Computed values

HSEsol run on O₄PtSn, germanium replacing tin in a sheet, 25% Ge doping finished: CBM depth below vacuum = 4.97 eV
r2SCAN meta-GGA run on (001) orthorhombic La₂N₄W surface (Fddd), film thickness 6.6 Å finished: CBM depth below vacuum = 3.38 eV
HISS+SOC run on HgZnS2, (100) film, about 10 Å thick (on the ordered crystal's own axes) finished: CBM depth below vacuum = 4.06 eV
GGA-PBEsol run on CdSnAsSb (Cc), (010) surface, 13.4 Å film finished: CBM depth below vacuum = 4.36 eV
HSE12 run on (110) orthorhombic Cd₂Se₃Zn surface (Cmc2₁), film thickness 4.1 Å finished: CBM depth below vacuum = 3.20 eV
r2SCAN meta-GGA run on (110) orthorhombic BrFOSn₂ surface (Cmme), film thickness 5.1 Å finished: CBM depth below vacuum = 2.51 eV
LAK run on (001) cubic RaTe surface (Fm-3m), film thickness 10.7 Å finished: CBM depth below vacuum = 2.16 eV
TASK run on trigonal GaInSeTe (P3m1), two-dimensional crystal, 2-layer slab (remark: doubtful) finished: CBM depth below vacuum = 4.35 eV
BEEF-vdW run on Mo2VO6 (P42/mnm), (001) surface, 4.2 Å film finished: CBM depth below vacuum = 4.86 eV
HSE06 hybrid DFT run on Sc5GaN6 (C2/m), (010) surface, 9.4 Å film finished: CBM depth below vacuum = 1.98 eV
HISS+SOC run on Na4InBr5 (I4/m), (001) surface, 12.2 Å film finished: CBM depth below vacuum = 1.52 eV
GGA-PBEsol run on (11-20) rhombohedral Ga₄HgSb₄Te surface (R3m), film thickness 8.7 Å finished: CBM depth below vacuum = 4.08 eV